Calculated properties

amorphous oxide of In and Ga in the atomic ratio 3:1, O atom (neighbours Ga at 1.84 Å (which has 4 O), In at 2.11 Å (5 O), In at 2.21 Å (6 O); 2.57 Å from the defect) at an O vacancy (charge 0; the missing O was bonded to 2 In and 2 Ga; nearest metals Ga at 1.8 Å, In at 1.9 Å, Ga at 2.2 Å, In at 2.7 Å and Ga at 3.3 Å), 1 eV broadening, energy scale calibrated to ZnO's measured peak | LAK with a full core hole on r2SCAN geometries (remark: such values missed their lab check; a learned potential made the glass; it may ionize in a larger cell) | leading-edge position of the O K-edge XAS at σ_abs = 0.25 Mb: 531.64 eV | center of mass of the O K-edge XAS spectrum between 528 and 548 eV: 538.46 eV | location of the 1st of 3 maxima in the O K-edge absorption cross-section: 533.1 eV | O K-edge NEXAFS peak energy (2nd peak out of 3): 537.7 eV | O K-edge XAS peak energy E_peak (3rd of 3): 542.4 eV